DFT results

| compound | symmetry | method | result |
|---|---|---|---|
| V₂SiC | P6₃/mmc | r²SCAN | modulus of rigidity (G) 130 GPa; Young's modulus 326 GPa |
| CsTlO | C2/m | r²SCAN | formation energy -1.09 eV per atom |